First-principles data

| Crystal | Space group | Method | Remark | Result | experiment |
|---|---|---|---|---|---|
| Mg4VO5 (magnesium vanadium oxide) | R-3m | r2SCAN+U | - | computed smallest direct gap 2.28 eV | - |
| CsLu(SeO3)Br2 | P21/c | HSE06 hybrid DFT | - | computed smallest direct gap 5.62 eV; computed Eg (with SOC) 5.48 eV; density 4.60 g cm⁻³; formation energy ΔEcp relative to the most competing phases 4 meV/atom | - |
| ErCl3 (erbium trichloride) | Fddd | HSE06 hybrid DFT | 4f levels left out | computed smallest direct gap 6.11 eV | - |
| CuP2 (copper diphosphide) | P21/c | HSE06 hybrid DFT | - | computed smallest direct gap 1.56 eV | - |
| Pb2ZrTiO6 (lead zirconate titanate 50/50) | P4mm | HSE06 hybrid DFT | - | computed smallest direct gap 3.94 eV | - |
| Cs3Rb6Tl3Re12Te29Se | R3 | HSE06 hybrid DFT | - | computed smallest direct gap 1.62 eV | - |
| AlBS3 | C2/m | r2SCAN meta-GGA | - | computed smallest direct gap 2.39 eV | - |
| Mg2AlSbN4 | I-4 | HSE06 hybrid DFT | - | computed smallest direct gap 3.34 eV; computed Eg (with SOC) 3.34 eV | - |
| Y(O2)F | P-421m | r2SCAN+rVV10 | - | computed smallest direct gap 3.93 eV | - |
| Sr2Pr3Nb3O14 | C2 | HSE06 hybrid DFT | 4f levels left out | computed smallest direct gap 4.56 eV | - |
| La2BeO4 (lanthanum beryllium oxide) | P21/c | HSE06 hybrid DFT | - | computed smallest direct gap 5.59 eV | - |
| TiNbO4 (titanium niobium oxide) | P21212 | r2SCAN+U | - | computed smallest direct gap 0.41 eV | - |
| C10H17 | P-1 | HSE06+D3 | - | computed smallest direct gap 3.58 eV; density 1.09 g cm⁻³; formation energy ΔEcp relative to the most competing phases 77 meV/atom | - |
| Li2MgSe2 (lithium magnesium selenide) | R3m | r2SCAN+rVV10 | - | computed smallest direct gap 3.45 eV | - |
| HgAs2 (mercury arsenide) | P41212 | HSE06 hybrid DFT | - | computed smallest direct gap 0.72 eV | - |
| Y4Si3H4Br4F10 | C2/m | HSE06 hybrid DFT | - | computed smallest direct gap 3.19 eV; computed Eg (with SOC) 3.05 eV | - |
| Au3ScO6 | C2/m | HSE06 hybrid DFT | - | computed smallest direct gap 2.46 eV | - |
| GeO2 (germanium(IV) oxide) | C2/c | HSE06 hybrid DFT | - | computed smallest direct gap 5.12 eV | GeO2 (rutile, P42/mnm): band gap = 4.6 eV |
| Ni7O8 (nickel oxide) | Fm-3m | r2SCAN+U | - | computed smallest direct gap 1.91 eV | - |
| GaSe (gallium monoselenide) | P-3m1 | HSE06 hybrid DFT | - | computed smallest direct gap 1.50 eV; computed Eg (with SOC) 1.48 eV | GaSe (layered): band gap = 2.05 eV; GaSe (ε, P-6m2): smallest direct gap = 2.03 eV (single crystal, 300 K, from excitonic lineshape fit to absorption edge, E perpendicular to c, optical absorption) |
| CuH (cuprous hydride) | F-43m | HSE06+D3 | - | computed smallest direct gap 3.31 eV; density 7.05 g cm⁻³; formation energy ΔEcp relative to the most competing phases 90 meV/atom | CuH (P63mc): density = 6.38 g/cm³ (298 K) |
| RuOs2Al2Ge3 (ruthenium osmium aluminum germanide) | P-4n2 | HSE06 hybrid DFT | - | computed smallest direct gap 1.08 eV | - |
| SiC (carborundum) | P6cc | HSE06 hybrid DFT | - | computed smallest direct gap 3.76 eV | SiC (cubic, F-43m): smallest direct gap = 6.0 eV (300 K) |
| CaHfO2 | R3m | HSEsol | - | computed smallest direct gap 1.87 eV; density 8.61 g cm⁻³; formation energy ΔEcp relative to the most competing phases 307 meV/atom | - |